DFT results

aluminium nitride, H–Hf complex (H_i–Hf_Al), spin-1/2 center with charge +1, near-Cs symmetry; PBEsol on HSE06 geometries (remark: this charge is never the stable one); N↑ − N↓ summed over all Al atoms 0.09 electrons; N↑ − N↓ summed over all H atoms 0.45 electrons; N↑ − N↓ summed over all Hf atoms 0.02 electrons; N↑ − N↓ summed over all N atoms 0.45 electrons
alpha-aluminium oxide, Zn–Hf complex (ZnAl–HfAl), q = +1, S = 1/2, approximately C1 symmetry; DD-PBE0 on HSE06 geometries (remark: HSE06, which gave the structure, may spread the hole too far); N↑ − N↓ summed over all Al atoms -0.02 electrons; N↑ − N↓ summed over all Hf atoms 0.00 electrons; N↑ − N↓ summed over all O atoms 0.92 electrons; N↑ − N↓ summed over all Zn atoms 0.10 electrons